DFT results

At the harmonic transition-state theory on rev-vdW-DF2 level, the reaction Ti(N(CH3)2)2Cl2* → Ti(CH3NCH2)(N(CH3)2)Cl2* + H* on Al-terminated Al3Ti(110) precovered with 2.9 N(CH3)2 per nm² (A = 1.4 nm²) (remark: this method missed its lab check on clean surfaces' barriers; the program warned about an electronic state; the layer rearranges into a higher form than its reference, and a lower one may exist; may be too fast, as any rise to the separated fragments isn't counted) shows a log10 of the unblocked reaction probability per gas-surface encounter at 300 °C (no blocking by the layer) of -14.2.
According to PBEsol on HSE06 geometries, a B_Si-Ge_Si pair in beta-Si3N4 (charge 0, spin 1/2, about Cs symmetry, nucleus: N with 1 B at 1.69 Å, 1 Si at 1.81 Å and 1 Ge at 1.89 Å, with the most spin) has a ¹⁴N isotropic hyperfine coupling constant of 17.3 MHz, a ¹⁴N anisotropic hyperfine constant b (A∥ = a + 2b) of 25.9 MHz, a CQ(¹⁴N) of 0.97 MHz and a N↑ − N↓ in the atom's Voronoi cell of 0.524 electrons.
At the PBEsol on HSE06 geometries level, a C_Si-O_C pair in zinc blende SiC (3C, charge state +1, S = 1/2, approx. C_3v symmetry) shows a sum of C atomic spin populations of 0.46 electrons, a sum of O atomic spin populations of 0.01 electrons and a sum of Si atomic spin populations of 0.52 electrons.
At the r²SCAN with semicore states level, an O atom (bonded to 2 In and 1 Ga at 1.86 to 2.16 Å) in In-Ga-Zn oxide (amorphous, 1:4:1 metal atomic ratio) (defect-free, melt-quenched sample 7) (remark: such values missed their lab check; a learned potential made the glass) shows an electric quadrupole coupling constant C_Q of the O-17 nucleus of 5.54 MHz.
At the optB88-vdW//rev-vdW-DF2 level, RuCl4 on Al-terminated RuAl(100) with 5.6 Cl atoms per nm² preadsorbed (A = 1.07 nm²) (remark: the same calculation in rev-vdW-DF2 missed its lab check on clean surfaces; the search may have missed a lower arrangement of the layer) shows an adsorbate binding energy (negative = attractive) of -4.96 eV and a shift in adsorption energy vs. the clean surface (positive if weaker) of 1.98 eV.
At the PW6B95-D3(BJ)//ωB97X-D3(BJ) level, the reactant complex of the gas-phase abstraction Rh(MeCp)(chd) + NH2 → Rh(cyclo[CH2CHCHCHCHCH])(MeCp) + NH3 (doublet; chd: 1,3-cyclohexadiene) (remark: not checked against measurements) shows a 298 K enthalpy referenced to the isolated reactants of -83.8 kJ/mol.
According to optB88-vdW//rev-vdW-DF2, the reaction Rh(EtCp)(cod)* + O* → Rh(EtCp)* + cyclo[CH(O)CH2CH2CHCHCH2CH2CH]* on Rh(211) (cod: 1,5-cyclooctadiene) (remark: this method puts whole depositions too far uphill; an adsorbate's ring lies on the surface, and has nearly left its metal) has a ΔrE for separately adsorbed species of -0.84 eV.
At the r²SCAN level, Be interstitial at the c-type screw TD in gallium nitride GaN (P6_3mc) (screw dislocation, b = [0001], line parallel to b, lowest-energy core configuration found, 1 defect per 10.4 Å of dislocation length) shows a nearest-neighbor distance of Be in bulk, q = +2 of 1.67 Å and a Lowdin charge of Be, bulk defect in charge state +2 of 1.62 e.
At the r²SCAN+rVV10 level, the reaction La-O + NH3 → La-NH2 + H-O of one molecule with one La-O bond in La2Si2O7 (amorphous) (at one 2.16 Å bond picked for a low transition state and for a low product, with the attacked La bonded to 6 O, and the leaving O to 3 La at angles of 127° and 138° to the bond, in the product) (remark: a learned potential made the glass; other bonds change too; the attacked bond doesn't fully break) shows a net Bader charge of the lanthanum atom under attack of 2.21 e, a net Bader charge on the departing O of -1.33 e, a partial charge (Bader) on the molecule's N of -1.42 e and a Bader charge q(H) of the transferred atom of 0.60 e.
According to PBEsol ΔSCF on r²SCAN geometries, an As_B-H_i pair in cubic BAs (F-43m) (charge +1, atom: B with 4 As at 2.06 to 2.08 Å, 3.4 Å from the defect) (remark: such values missed their lab check, which had only other elements; one k-point can split like atoms by about 0.3 eV) has a change in boron 1s binding energy from its perfect-crystal value of 0.46 eV.
At the r²SCAN level, an O atom (bonded to 2 In and 2 Zn; 3.14 Å from the defect) at an O vacancy (charge 0; the missing O was bonded to 4 Zn; nearest metals Zn at 1.6 Å, Zn at 1.8 Å, Zn at 1.9 Å, Zn at 2.1 Å and Zn at 3.5 Å) in amorphous InZnO_x (In/Zn = 1/3) (remark: not checked against measurements; a learned potential made the glass; with the core hole its sign may differ) shows an initial-state chemical shift of the O 1s binding energy from its mean in the defect-free film of 0.03 eV and an initial-state O 1s core-level binding energy shift relative to the same atom in the defect-free structure of 0.24 eV.
According to HSE, the point defect Pt_In in indium aluminum phosphide InAl3P4 (P-43m) (ordered alloy, chemical potentials referenced to the elemental phases) (remark: a hybrid suits this metal reservoir poorly; not checked against measurements) has a formation energy (EF = Eg/2) of 1.62 eV, a favoured charge state with the Fermi energy at the middle of the band gap of 0.00 e, a formation energy E_f of the defect with charge +2 for a Fermi level at the top of the valence band of 1.06 eV, a formation energy E_f of the defect with charge +1 for a Fermi level at the top of the valence band of 1.07 eV, a formation energy E_f of the defect with charge 0 for a Fermi level at the top of the valence band of 1.62 eV and a formation energy E_f of the defect with charge -1 for a Fermi level at the top of the valence band of 2.97 eV.